Simulation summary

| Compound | Method | Remark | Result |
|---|---|---|---|
| Ta adatom on W(110) | DFT-PBEsol | the same calculation in r2SCAN+rVV10 missed its lab check on barriers | E_a for hopping along the fast-diffusion direction 0.750 eV |
| Ag adatom on Ta(110) | RPBE | the same calculation in r2SCAN+rVV10 missed its lab check on barriers | E_a for hopping along the fast-diffusion direction 0.235 eV |
| single Cu adatom on Cu(100) with 25% of the surface-layer atoms replaced by Ir | RPBE | not checked against measurements; the adatom is partly embedded, or the surface buckles under it; the added element's arrangement is assumed | E_a for hopping along the fast-diffusion direction 0.357 eV |
| single Co adatom on Co(0001) with 25% of the surface-layer atoms replaced by Cu | RPBE | not checked against measurements; the added element's arrangement is assumed | E_a for hopping along the fast-diffusion direction 0.558 eV |
| a single Co adatom on Ru(0001) with Co in a quarter of its top layer | DFT-PBEsol | not checked against measurements; the added element's arrangement is assumed | E_a for hopping along the fast-diffusion direction 0.411 eV |
| lone Cu adatom on the Bi-alloyed Mo(110) surface, with Bi in 25% of top-layer sites | r2SCAN+rVV10 | not checked against measurements; the added element's arrangement is assumed | E_a for hopping along the fast-diffusion direction 0.773 eV; E_a for exchange with a surface atom 1.194 eV |
| single Al adatom on TiN(111) with 1 ML of O occupying the sites of the next N layer | rev-vdW-DF2 | the same calculation in r2SCAN+rVV10 missed its lab check on barriers; an idealized termination | E_a for hopping along the fast-diffusion direction 0.404 eV |
| a single Cr adatom on monolayer MoS2 | HSE06//r2SCAN+rVV10 | the same calculation in r2SCAN+rVV10 missed its lab check on barriers | E_a for hopping along the fast-diffusion direction 0.178 eV |